Computed values

optB86b-vdW gives Al2 In3 P4 Sb1 (R3m) a density of states within about 0.2 eV of the Fermi energy of 0.058 states/eV per atom. r2SCAN meta-GGA predicts that C4 Mo1 Ta4 (I4/m) has a density of states within about 0.2 eV of the Fermi energy of 0.233 states/eV per atom.